First-principles data

| Crystal | Symmetry | Functional | Unsigned on-site spin magnetic moment (Cr, w/ SOC) [Bohr magnetons] | Total spin mag. moment incl. SO coupling [μB per formula unit] |
|---|---|---|---|---|
| AcCrGeO6 | P-31c | r2SCAN+U | 1.03 | 1.00 |